LaAgTa$_{2}$O$_{7}$ (I-4m2), [110] axis strained uniaxially by -1%
functional: GGA-PBEsol
mean transverse strain: 0.371 %

alpha-quartz germania, [11-20] axis strained uniaxially by +1.5%
functional: GGA-PBE
mean transverse strain: -0.327 %

β-V2N (P-31m), +1% uniaxial strain along [11-20]
functional: GGA-PBEsol
mean transverse strain: -0.271 %

ScIn$_{3}$O$_{6}$ (R3), [11-20] axis strained uniaxially by -1%
functional: LDA
mean transverse strain: 0.377 %

YScIn$_{2}$N$_{4}$ (R-3m), [11-20] axis strained uniaxially by -4.5%
functional: r²SCAN
mean transverse strain: 1.224 %

Mg$_{2}$CdPI$_{2}$Cl (P4/mmm), [001] axis strained uniaxially by -1%
functional: GGA-PBE
mean transverse strain: 0.198 %

CdHgSTe (P3m1), [0001] axis strained uniaxially by +1.2%
functional: GGA-PBEsol
mean transverse strain: -0.375 %

Hf2Zr2C3N (R3m), +2% uniaxial strain along [0001]
functional: GGA-PBEsol
mean transverse strain: -0.405 %

Ge$_{2}$SbAsTe$_{5}$ (P3m1), [1-100] axis strained uniaxially by -0.8%
functional: rev-vdW-DF2
mean transverse strain: 0.231 %

TiSi$_{2}$C$_{3}$ (P3m1), [0001] axis strained uniaxially by +1%
functional: GGA-PBE
mean transverse strain: -0.179 %

MnFeNi$_{6}$ (P4/mmm), [001] axis strained uniaxially by +3%
functional: LDA
mean transverse strain: -1.006 %

Hf$_{3}$Ta$_{2}$WN$_{6}$ (P-6), [1-100] axis strained uniaxially by +1.2%
functional: GGA-PBE
mean transverse strain: -0.300 %

InAl$_{3}$C$_{3}$ (P-6m2), [1-100] axis strained uniaxially by -0.75%
functional: GGA-PBEsol
mean transverse strain: 0.253 %

HfSnGe$_{2}$O$_{8}$ (I-4), [001] axis strained uniaxially by -1.6%
functional: GGA-PBEsol
mean transverse strain: 0.380 %

CuIn$_{2}$Sn$_{2}$ (C2/c), [010] axis strained uniaxially by -4.5%
functional: GGA-PBEsol
remark: doubtful
mean transverse strain: 1.752 %

VMoN$_{2}$ (P-3m1), [0001] axis strained uniaxially by +3%
functional: r²SCAN
mean transverse strain: -0.685 %

ZnCd$_{3}$Se$_{4}$ (I-42m), [110] axis strained uniaxially by -1.6%
functional: PBE+D3(BJ)
mean transverse strain: 0.747 %

K$_{10}$N$_{3}$I (P-6m2), [0001] axis strained uniaxially by +3.6%
functional: GGA-PBEsol
mean transverse strain: -0.638 %

BaIrAgIn$_{2}$ (I4mm), [110] axis strained uniaxially by -0.5%
functional: r²SCAN
mean transverse strain: 0.176 %

In$_{2}$GaAlO$_{6}$ (R3), [11-20] axis strained uniaxially by +1.5%
functional: GGA-PBEsol
mean transverse strain: -0.460 %

TiSiC2 (R3m), +3.6% uniaxial strain along [0001]
functional: GGA-PBEsol
mean transverse strain: -0.701 %

Zn$_{5}$Se$_{2}$Te$_{3}$ (I-4m2), [001] axis strained uniaxially by -3%
functional: GGA-PBE
mean transverse strain: 1.086 %

Pt$_{4}$Se$_{5}$Te$_{3}$ (P3m1), [1-100] axis strained uniaxially by +3%
functional: PBE+D3(BJ)
mean transverse strain: -1.087 %

SrScCu$_{10}$ (P6/mmm), [0001] axis strained uniaxially by +1.5%
functional: GGA-PBE
mean transverse strain: -0.460 %